Calculated properties

PBEsol ΔSCF on HSE06 geometries predicts that an Al atom (bonded to 3 N at 1.87 to 1.93 Å; 1.9 Å from the defect's centre; 3.5 Å into the Al0.25Ga0.75N from the interface at the Ga face (0001) of Al0.25Ga0.75N) at an N vacancy (charge 0; spin moment 1 μB; 4.0 Å into the Al0.25Ga0.75N from the interface at the Ga face (0001) of Al0.25Ga0.75N) in a stack of Al₂O₃/Al₀.₂₅Ga₀.₇₅N(0001) (remark: atoms' shifts narrowly missed their lab check; one small model of the interface; the glass has partly ordered; the frozen core made Al's shifts 12% off in test molecules) has an Al 2p ΔBE, initial-state part (with defect minus without, same atom) of 0.66 eV.